Simulation summary

monoclinic F7PbSb in #14 by r2SCAN -> atomic volume 15.4 Å³/atom
cubic FeLa2Pd6 in #225, (111) surface plane by r2SCAN -> surface formation energy 1.24 J/m²
orthorhombic As2K2Si in #72 by DD-r2SCANH with spin-orbit coupling -> Eg^dir − Eg (DD-r2SCANH) 0.33 eV
trigonal Al3N12Nd12Zr2 in #164 by r2SCAN (remark: 4f moments left out) -> magnetic moment 0.00 Bohr magnetons per atom
RbTaMoSe2S2 in Pmm2, neutral Se vacancy, Se-rich by r2SCAN+rVV10 -> energy of formation 3.45 eV
tetragonal Ni21Pt5Ta5Te10 in #79 by r2SCAN -> ΔEf -0.26 eV per atom
monoclinic CsCuTe4TlV in #9 by r2SCAN+rVV10 -> atomic volume 33.6 Å³/atom
L21 Ag2InNd, neutral In vacancy by r2SCAN (remark: 4f moments left out) -> change in net magnetic moment per vacancy 0.00 μB
hexagonal P2Si2W in #194, (10-12) surface plane by r2SCAN -> surface formation energy 1.46 J/m²
orthorhombic HfSe2Si10Zr7 in #38 by r2SCAN -> ΔEf -0.93 eV per atom
Ca2Hf7O16 in P-31c, (2-1-12) surface by r2SCAN -> ionisation energy 6.74 eV
rhombohedral Mn4Rh3Te4 in #160 by r2SCAN -> magnetic moment 1.58 Bohr magnetons per atom
orthorhombic BaSe4Ta2 in #57, (010) surface plane by r2SCAN (remark: may be polar) -> surface formation energy 0.89 J/m²
hexagonal AsNb6S6Se in #174 by r2SCAN -> mass per unit volume 5.26 g/cm^3, formation energy with respect to competing phases 52 meV/atom, atomization energy per atom 5.57 eV per atom, total density of states (TDOS) at EF 0.40 per eV per atom
monoclinic Lu2O6W in #13 by r2SCANh -> theoretical Eg^dir 4.49 eV, theoretical electronic band gap Eg with SOC included 4.39 eV, mass per unit volume 9.79 g/cm^3, formation energy with respect to competing phases -49 meV/atom
KHf3N4 in R-3m by r2SCAN+rVV10 -> G 102 GPa, tensile modulus 254 GPa
monoclinic CsF6In2Na in #7 by r2SCAN -> mass per unit volume 4.84 g/cm^3, formation energy with respect to competing phases 34 meV/atom, atomization energy per atom 3.91 eV per atom
orthorhombic FeLiO4V in #62 by r2SCAN+U -> magnetic moment 0.00 Bohr magnetons per atom
rhombohedral InSb2Te4 in #166, neutral Te vacancy, Te-rich by r2SCAN+rVV10 -> energy of formation 1.21 eV
orthorhombic Al9Ir3Sc2 in #63, elements: metals by r2SCAN -> lowest energy change on exchanging the positions of two dissimilar atoms 2.18 eV
rhombohedral AgC12Hf16S8 in #166 by r2SCAN -> ΔEf -1.23 eV per atom
Nb2FeAl3 in P4332 by r2SCAN -> ΔEf -0.42 eV per atom
orthorhombic GeS in #40 by HSE06 -> theoretical energy band gap 0.82 eV [experiment: GeS (orthorhombic distorted rocksalt, Pnma): band gap 1.7 eV]
monoclinic C5Ta2Ti4 in #12 by r2SCAN -> G 171 GPa, tensile modulus 411 GPa